Computed values

r2SCAN+rVV10 shifted to the HSE06 gap predicts that Y3SeBr7 in No. 156 has a n_⊥c (λ = 589 nm) of 2.04 and a refractive index n_c at 589 nm of 1.97.
r2SCAN+rVV10 shifted to the HSE06 gap predicts that C22H24N4O4Zn in P-1 has a refractive index at 589 nm in a direction 44° from the b axis of 1.63, a n(589 nm) at 30° from c of 1.89 and a refractive index at 589 nm in a direction 41° from the a axis of 2.08.
r2SCAN shifted to the HSE06 gap predicts that TaY6O12 in No. 148 has a n_⊥c (λ = 589 nm) of 2.86 and a refractive index n_c at 589 nm of 2.41.
r2SCAN shifted to the HSE06 gap gives aramayoite (BiAg3Sb2S6) a refractive index at 589 nm in a direction 51° from the b axis of 3.58, a refractive index at 589 nm in a direction 31° from the a axis of 3.63 and a refractive index at 589 nm in a direction 48° from the b axis of 3.76.
r2SCAN+rVV10 shifted to the HSE06 gap predicts that TlKRb2I4 in No. 10 has a n(589 nm) for E ⊥ bc of 1.91, a refractive index n_c at 589 nm of 1.92 and a RI at 589 nm (along b) of 1.92.
r2SCAN shifted to the HSE06 gap with spin–orbit coupling gives Bi2K2CsBr9 in No. 150 a n_⊥c (λ = 589 nm) of 2.37 and a refractive index n_c at 589 nm of 2.42.
r2SCAN+rVV10 shifted to the HSE06 gap predicts that SnScCuTe3 in No. 62 has a n (E ∥ a, λ = 589 nm) of 5.61, a RI at 589 nm (along b) of 6.33 and a refractive index n_c at 589 nm of 5.69.
r2SCAN+rVV10 shifted to the HSE06 gap predicts that ScK3Cl6 in No. 14 has a n(589 nm) nearly ⊥ ab of 1.69, a RI at 589 nm (along b) of 1.69 and a refractive index at 589 nm in a direction 4° from the a axis of 1.70.
r2SCAN shifted to the HSE06 gap predicts that ScMgCuS3 in No. 11 has a n(589 nm) at 31° from c of 2.76, a RI at 589 nm (along b) of 2.88 and a refractive index at 589 nm in a direction 43° from the a axis of 2.98.
r2SCAN+U+rVV10 shifted to the HSE06 gap predicts that CrCsGe2Cl8 in No. 147 has a n_⊥c (λ = 589 nm) of 2.06 and a refractive index n_c at 589 nm of 1.99.
r2SCAN shifted to the HSE06 gap predicts that CeLi2Na2O4 in No. 12 has a refractive index at 589 nm in a direction 19° from the a axis of 1.72, a RI at 589 nm (along b) of 1.81 and a n(589 nm) at 57° from c of 1.86.
r2SCAN+rVV10 shifted to the HSE06 gap predicts that C6H6N4NiS2 in No. 19 has a n (E ∥ a, λ = 589 nm) of 1.89, a RI at 589 nm (along b) of 1.88 and a refractive index n_c at 589 nm of 1.75.
r2SCAN shifted to the HSE06 gap gives RuLi5O5 in No. 12 a refractive index at 589 nm in a direction 5° from the a axis of 2.24, a n(589 nm) nearly ⊥ ab of 2.29 and a RI at 589 nm (along b) of 2.60.
r2SCAN shifted to the HSE06 gap with spin–orbit coupling gives Bi2AcNa3Se6 in No. 12 a n(589 nm) nearly ⊥ ab of 3.49, a RI at 589 nm (along b) of 4.03 and a refractive index at 589 nm in a direction 3° from the a axis of 4.04.
r2SCAN+rVV10 shifted to the HSE06 gap gives InBa2AsO in No. 11 a n(589 nm) at 6° from c of 2.75, a n(589 nm) nearly ⊥ bc of 3.26 and a RI at 589 nm (along b) of 3.60.
r2SCAN+U shifted to the HSE06 gap gives Ti3O8S in No. 1 a refractive index at 589 nm in a direction 43° from the a axis of 2.03, a refractive index at 589 nm in a direction 30° from the b axis of 2.19 and a n(589 nm) at 41° from c of 2.23.
r2SCAN+U shifted to the HSE06 gap gives Fe2Sr3O5 in No. 65 a n (E ∥ a, λ = 589 nm) of 2.13, a RI at 589 nm (along b) of 2.11 and a refractive index n_c at 589 nm of 2.49.
r2SCAN+rVV10 shifted to the HSE06 gap gives C2H6O2 in No. 19 a n (E ∥ a, λ = 589 nm) of 1.55, a RI at 589 nm (along b) of 1.55 and a refractive index n_c at 589 nm of 1.53.
r2SCAN shifted to the HSE06 gap predicts that GaAg2CaF8 in No. 10 has a RI at 589 nm (along b) of 0.90, a refractive index at 589 nm in a direction 27° from the a axis of 1.51 and a n(589 nm) at 31° from c of 1.66.
r2SCAN shifted to the HSE06 gap predicts that PdNa2O3 in No. 12 has an index of refraction at 589 nm for light polarized perpendicular to the ab-plane of 2.32, a RI at 589 nm (along b) of 2.61 and a n (E ∥ a, λ = 589 nm) of 2.62.
r2SCAN+rVV10 shifted to the HSE06 gap predicts that ThSrCs2Se4 in No. 10 has a n(589 nm) at 43° from c of 2.25, a RI at 589 nm (along b) of 2.35 and a refractive index at 589 nm in a direction 26° from the a axis of 2.36.
r2SCAN shifted to the HSE06 gap gives CsSb4F13 in I-4 a n_⊥c (λ = 589 nm) of 1.64 and a refractive index n_c at 589 nm of 1.67.
r2SCAN shifted to the HSE06 gap with spin–orbit coupling predicts that BiLaSe3 in No. 62 has a n (E ∥ a, λ = 589 nm) of 4.17, a RI at 589 nm (along b) of 4.26 and a refractive index n_c at 589 nm of 4.76.
r2SCAN+U shifted to the HSE06 gap gives clinopyroxene LiGe2VO6 a n(589 nm) nearly ⊥ ab of 1.81, a RI at 589 nm (along b) of 1.87 and a refractive index at 589 nm in a direction 10° from the a axis of 1.88.
r2SCAN+U shifted to the HSE06 gap predicts that CsCeCr2O8 in C2/m has a n(589 nm) nearly ⊥ bc of 1.81, a n(589 nm) at 5° from c of 1.89 and a RI at 589 nm (along b) of 1.90.
r2SCAN shifted to the HSE06 gap gives PdHg2KF8 in No. 2 a refractive index at 589 nm in a direction 11° from the a axis of 1.65, a refractive index at 589 nm in a direction 42° from the b axis of 1.74 and a refractive index at 589 nm in a direction 48° from the b axis of 1.80.
r2SCAN+rVV10 shifted to the HSE06 gap predicts that Rb2KPaSe4 in P2/m has a refractive index at 589 nm in a direction 53° from the a axis of 2.14, a RI at 589 nm (along b) of 2.41 and a n(589 nm) at 36° from c of 2.43.
r2SCAN+U shifted to the HSE06 gap gives Li3V2O4F2 in P21/m an index of refraction at 589 nm for light polarized perpendicular to the ab-plane of 1.75, a n (E ∥ a, λ = 589 nm) of 2.86 and a RI at 589 nm (along b) of 3.35.
r2SCAN+rVV10 shifted to the HSE06 gap gives RbBCl3 in Pnnm a n (E ∥ a, λ = 589 nm) of 1.69, a RI at 589 nm (along b) of 1.72 and a refractive index n_c at 589 nm of 1.74.
r2SCAN+U+rVV10 shifted to the HSE06 gap gives Ni3O5H4 in No. 164 a n_⊥c (λ = 589 nm) of 1.88 and a refractive index n_c at 589 nm of 1.87.
r2SCAN+rVV10 shifted to the HSE06 gap predicts that C8H6ClN3O2S4 in No. 2 has a refractive index at 589 nm in a direction 36° from the a axis of 1.69, a n(589 nm) at 40° from c of 2.08 and a refractive index at 589 nm in a direction 23° from the b axis of 4.35.
r2SCAN shifted to the HSE06 gap gives PbKRbF6 in No. 163 a n_⊥c (λ = 589 nm) of 1.44 and a refractive index n_c at 589 nm of 1.42.